DFT results

Au2ZnSnS3Se [P1] | r²SCAN (remark: doubtful) | directionally averaged hole effective mass (harmonic mean): 0.845 m_e
cesium silver chloride Cs5AgCl4 [I4/mmm], uniaxial strain ε = -0.8% along [001] | HSE | average volume per atom: 46 A^3/atom